Calculated properties

[PBEsol on HSE06 geometries] alpha-quartz SiO2, Al–Cu complex (Al_Si–Cu_i), charge -1, spin 1/2, about C2 symmetry, nucleus: Cu with 2 O at 2.07 Å and 1 Si at 2.30 Å, part of the defect and with the most spin (remark: not checked against measurements; this charge is never the stable one): ⁶³Cu quadrupole coupling constant CQ = -25.6 MHz
[HSE06 on r2SCAN+rVV10 geometries] Hf0.5Zr0.5O2:Al,Y (antipolar Pbca, Al = 3.12% of cations, Y = 3.12% of cations, compensating V_O = 1.56% of O sites), stress-free, one quasi-random Hf15Zr15AlYO63 cell (remark: not checked against measurements): ΔE vs. Pca2_1 = -6.8 meV per formula unit
[r2SCAN+rVV10] hydrogenated amorphous silicon carbonitride (a-SiCN:H, 39 at.% H, Si36N22C28H54 cell), reaction Si-CH3 + HBr → Si-Br + CH4 of one molecule with one Si-CH3 bond, at one 1.86 Å bond picked as typical, with the attacked Si bonded to 2 N and 2 C, and the leaving C to 3 H and 1 Si at angles of 110°, 111° and 112° to the bond (remark: barely checked against measurements; the glass is a bond-switching model; probably about 0.2 eV too low, to judge by coupled cluster on molecules): ΔE‡ (relative to the separated gas molecule and glass) = 1.05 eV, ΔE‡ relative to the molecule's lowest minimum beside the bond = 1.32 eV
[RPBE//r2SCAN+rVV10] clean Si(001)-2×1, strained by −3.0% in its plane, neutral C atom on Si's site, 2.22 nm² cell (remark: r2SCAN+rVV10 missed its lab check): segregation energy from the ninth atomic layer to the top atomic layer (negative if favourable) = -0.40 eV, segregation energy from the ninth atomic layer to the second atomic layer (negative if favourable) = -0.18 eV, segregation energy from the ninth atomic layer to the third atomic layer (between the dimer rows) (negative if favourable) = 0.26 eV, segregation energy from the ninth atomic layer to the fourth atomic layer (between the dimer rows) (negative if favourable) = 0.22 eV, segregation energy from the ninth atomic layer to the fourth atomic layer (under a dimer row) (negative if favourable) = -0.58 eV, segregation energy from the ninth atomic layer to the sixth atomic layer (negative if favourable) = -0.07 eV
[r²SCAN] wurtzite GaN in P6_3mc, no. 186, Cd–H complex (Cd_Ga–H_i), charge 0, Cs symmetry, local vibrational mode: the 4th highest of 4, mostly of atoms other than the defect's H, in a phonon gap (remark: its lab check passed, but had no case like this): change in harmonic wavenumber upon deuteration at the defect's H site = -10.4 cm-1, H/D wavenumber ratio in the harmonic approximation on deuteration of the defect = 1.026, Δω_harm (¹⁴N → ¹⁵N at an N site 1.02 Å from the defect H) = -10.9 cm-1
[ωB97M-V//ωB97X-D3(BJ)] gas-phase dissociative electron attachment e⁻ + Al(acac)2 → Al(acac)⁻ + acac, acac: acetylacetonato (remark: not checked against measurements): thermochemical onset at 0 K = 4.01 eV
[LDA] 3-layer stack of GaS in AbbA BccB CbbC stacking, sites lettered from the bottom, anions in capitals (remark: not checked against measurements): unit-cell parameter frozen at the single-layer value = 3.532 Å, out-of-plane potential difference (top minus bottom, in vacuum) = -23.9 mV, 2D polarization Pz (+z upward, normal to the layers) = -0.212 pC/m
[HSE06 on r2SCAN+rVV10 geometries] planar-constrained hexagonal h-Al0.75Sc0.25N with 16.7% of the cations replaced by Ga, clamped to the wurtzite phase's (0001) plane at -3% biaxial strain, one quasi-random Al28Sc12Ga8N48 cell (remark: this method missed its lab check): computed energy gap (counting any defect levels) = 3.50 eV
[PBEsol on rescaled r2SCAN geometries] NiAl in Pm-3m, no. 221, unsupported 0.2-nm-thick nanosheet with (110) faces, made, 1 atomic layer (remark: not checked against measurements): energy ΔE above the bulk crystalline phase (T = 0 K) = 1.362 eV/atom, effective surface energy γ_eff at 0 K (excess energy per nominal area) = 1.88 J/m²
[r2SCAN+rVV10] clean W(110) surface, reaction NMe3 → C3H8N* + H* (by C-H scission; NMe3 = trimethylamine), 1.13 nm² cell (remark: this method missed its lab check on barriers): Ea from the adsorbed state = 0.56 eV, ETS relative to the separated reactants = -0.86 eV
[LDA] orthorhombic antipolar Hf0.5Zr0.5O2 (space group No. 61, Pbca) containing titanium on 37.5% of its cation sites, stress-free, one quasi-random Ti12Hf10Zr10O64 cell (remark: not checked against measurements): short lattice constant of the pseudocubic cell = 4.842 Å, middle pseudocubic lattice parameter = 4.914 Å, maximum pseudocubic lattice parameter = 5.090 Å
[B2GP-PLYP-D3(BJ)//ωB97X-D3(BJ)] the gas-phase ion-pair formation e⁻ + RhH(chd) → RhH⁻ + chd⁺ + e⁻, chd: 1,3-cyclohexadiene (remark: not checked against measurements; the double hybrid and the other functionals disagree; spin-contaminated): thermochemical onset at 0 K = 9.86 eV
[PBEsol (partly with r2SCAN force constants) + T-matrix and Boltzmann transport] cubic AlAs, interstitial H atom (H_i), charge -1, no free-carrier scattering, 1e20 defects/cm³ (remark: the same calculation in r2SCAN missed its lab check on dopants that give free carriers; the defect's scattering is probably a little low): phonon thermal conductivity at 200 K = 44.7 W/(m·K), phonon thermal conductivity at 400 K = 25.4 W/(m·K), phonon thermal conductivity at 600 K = 17.8 W/(m·K)
[transition-state theory on optB88-vdW//r2SCAN+rVV10] bare Cu(111), reaction Si(nPr)Cl3 → SiC3H7Cl2* + Cl* (Si(nPr)Cl3 = trichloro(propyl)silane), 0.88 nm² cell, gas at 10 Pa (remark: r2SCAN+rVV10 missed its lab check on sticking probabilities; with estimated vibrations): log10[k(250 °C)/s⁻¹] for the adsorbed precursor state reacting = 2.7
[ωB97M-V/SMD//B3LYP-D4] NH3-assisted hydrolysis of the Si–Si bond in the silicon cluster model Si(SiH3)2(OH)-SiH3 in aqueous solution, 3 further explicit waters, etchant at 1 mol/L, associative path (remark: this method missed its lab check): Gibbs free energy of association of the separated reactants into the reactant complex at 25 °C = 20.5 kJ mol⁻¹, Gibbs energy of activation for TS1 measured from the separated reactants (Si-O formation and H transfer, 25 °C) = 64.3 kJ mol⁻¹, relative free energy ΔG of the adduct IM1 at 25 °C (separated reactants taken as zero) = 51.3 kJ mol⁻¹, relative free energy of the bond-cleaved second intermediate bearing a new group on its center (25 °C, sum of isolated reactants set to zero) = 39.0 kJ mol⁻¹, G(TS3, H transfer) − G(isolated reactants) at 25 °C = 41.2 kJ mol⁻¹, Gibbs free energy of the product complex relative to the separated reactants at 25 °C = -69.5 kJ mol⁻¹
[RPBE//rev-vdW-DF2] reaction cyclo[CH2CH2CH2CH2CH]* → cyclo[CH2CH2CH2CHCH]* + H* on Al-terminated Al3Ti(110): reaction barrier measured from the adsorbed reactant = 1.23 eV
[rev-vdW-DF2] elementary step SiCl2CH3* + * → SiClCH3* + Cl* on TaSi2(10-12) with Si termination (remark: not checked against measurements): energy change of the surface reaction, each species adsorbed on its own = -0.30 eV
[scalar-relativistic PBE0] neutral He atom interacting with a neutral Sc atom in vacuum, lowest electronic state found, classical scattering by the repulsive part of the potential, by centre-of-mass energy (remark: not checked against measurements): momentum transfer cross-section σmt at a collision energy of 100 eV = 1.27 Å², momentum transfer cross-section σmt at a collision energy of 300 eV = 0.578 Å², momentum transfer cross-section σmt at a collision energy of 1000 eV = 0.211 Å², momentum transfer cross-section σmt at a collision energy of 3000 eV = 0.0647 Å²
[r2SCAN ΔSCF] quartz-type GeO2, P on the Ge site (P_Ge), charge +1, atom: O with 1 P at 1.55 Å and 1 Ge at 1.80 Å, 1.5 Å from the defect (remark: such values missed their lab check): ΔEB(O 1s) relative to the perfect crystal = 2.06 eV, O 1s BE shift due to initial-state effects, relative to the perfect lattice = 1.58 eV, final-state term of the O 1s CLS (referenced to the defect-free bulk) = 0.48 eV
[optB88-vdW//rev-vdW-DF2] reaction MoCl* + H* → Mo* + HCl* on Mo/N-terminated β-Mo2N(001) (remark: this method puts whole depositions too far uphill): energy change of the surface reaction, each species adsorbed on its own = 2.38 eV
[r²SCAN] amorphous indium gallium oxide (In:Ga = 1:2 in atomic ratio) with interstitial hydrogen, charge -1, as a hydroxyl whose O is bonded to Ga at 1.88 Å, Ga at 1.88 Å, with the next O 1.82 Å from H (remark: a learned potential made the glass; this method's wavenumbers just missed their lab check): harmonic O–H stretch wavenumber = 3439 cm-1, d_O-H = 0.977 Å, Bader atomic charge of H = 0.61 e
[GGA-PBEsol] asymmetric Σ3 (110)/(114) [1-10] tilt boundary in diamond-cubic silicon (remark: not checked against measurements; may depend on the cell's size): grain boundary energy = 0.359 J/m²
[scalar-relativistic r2SCAN] an isolated pair of neutral Ge and Re atoms, lowest electronic state found, the interaction energy over the bare nuclei's repulsion (remark: not checked against measurements): screening function χ at an internuclear separation of 0.35 Å = 0.0839, screening function χ at an internuclear separation of 0.4 Å = 0.0651, screening function χ at an internuclear separation of 0.45 Å = 0.0515, screening function χ at an internuclear separation of 0.5 Å = 0.0411, screening function χ at an internuclear separation of 0.6 Å = 0.0259, screening function χ at an internuclear separation of 0.7 Å = 0.0166
[LDA on r2SCAN+rVV10 geometries] vacuum-separated Hf0.5Zr0.5O2 (100) slab containing 6 cation layers and constructed from the monoclinic structure (space group P21/c), Hf and Zr in alternate planes, with 2 NH3 taken up on each face per 27 Å² cell (remark: not checked against measurements): surface energy (mean of both faces, relative to the crystal and free NH3 at 0 K) = 0.08 J/m², relative energy (references: bulk monoclinic P21/c and free NH3, 0 K) = 22.8 meV per cation, total-energy change on adsorption per NH3 added to the pristine slab (negative if stabilizing) = -1.574 eV
[HSE06] vacancy-compensated Co-doped Hf0.5Zr0.5O2 (monoclinic, P21/c) with 3.12% Co on cation sites and 1.56% vacancies on O sites, stress-free, one quasi-random Zr16Hf15CoO63 cell (remark: not checked against measurements): computed energy gap (counting any defect levels) = 4.62 eV
[ωB97M(2)//PBE0-D3(BJ)] gas-phase reaction GaBr3(PH3) → GaBr3 + PH3 (remark: this method missed its lab check): enthalpy of bond dissociation at 298 K = 61.9 kJ mol⁻¹
[r2SCAN+rVV10] one Ga atom on free-standing monolayer 1H-WSe2 with one W vacancy (remark: this method missed its lab check): binding energy at the most stable site, relative to the free atom (positive = bound) = 4.96 eV, energy of the Ga atom at its global minimum site, bulk Ga as reference = -1.93 eV, most favorable site energy, adatom on the perfect sheet as reference = -4.11 eV
[r²SCAN] substitutional N at the O site in amorphous Ga2O3, charge 0, with N bonded to Ga at 1.89 Å, Ga at 1.92 Å, Ga at 1.92 Å (remark: a learned potential made the glass): net Bader charge of that nitrogen atom = -1.18 e
[rev-vdW-DF2] cyclo[CH2CH2CH2CHCH] adsorbed on Ni-terminated δ-Ni2Si(100) (axes b < a < c) (remark: this method missed its lab check): adsorption energy ΔE_ads (exothermic negative) = -1.57 eV, energy of formation from CH4(g) and H2(g) = 3.24 eV
[HSE06 on r2SCAN geometries] SiGe (F-43m) with Al on 3.7% of the Si sites (8.7×10²⁰ cm⁻³), ordered alloy, periodic array of neutral dopants, at the undoped r2SCAN lattice, no spin-orbit coupling (remark: not checked against measurements): conduction band energy at the L point with respect to the CBM in the pristine host = 0.430 eV, conduction valley shift (EL − Ec)_doped − (EL − Ec)_undoped = 0.014 eV
[rev-vdW-DF2] Al(CH3)Cl2(ads) → Al(CH3)Cl(ads) + Cl(ads) on the Mo(111) surface: breaking Al-Cl bond distance at the TS = 2.58 Å, magnitude of the TS imaginary frequency with the slab atoms held fixed = 52 cm-1, q_Bader(ads) at the TS = -0.55 e, ΔZPE‡ (forward) = 0.00 eV
[r²SCAN] Hf in P6_3/mmc, no. 194, substitutional Fe solute on the Hf site at the (0001) deformation fault (I2) (remark: this method missed its lab check): change in fault energy per 1% of sites, estimated for a dilute random solid solution = -13.1 mJ/m²